Calculated properties

At the optB88-vdW//rev-vdW-DF2 level, CH2OH_ad on the ruthenium (0001) facet already bearing Cp ligands at a surface density of 1.9 nm⁻² (1.59 nm² cell) (remark: the same calculation in rev-vdW-DF2 missed its lab check on clean surfaces; the clean surface's cell may differ in width) shows a ΔΔE_ads vs. clean surface (positive = weaker binding) of 0.15 eV. According to RPBE//rev-vdW-DF2, the HCO adsorbate on Mo(110) precovered with acetylacetonate (acac) at an areal density of 2.3 nm⁻² (1.75 nm² cell, acac: acetylacetonate) (remark: the same calculation in rev-vdW-DF2 missed its lab check on clean surfaces; the layer rearranges into a higher form than its reference, and a lower one may exist; the layer has a lower arrangement that the search missed; the clean surface's cell may differ in width) has a ΔΔE_ads vs. clean surface (positive = weaker binding) of 0.56 eV.